DFT (HSE06) run on HgNi3SbO8 (space group R-3m), start: HSE06 finished: bandgap of the HSE06 calculation used as input to G0W0 = 1.45 eV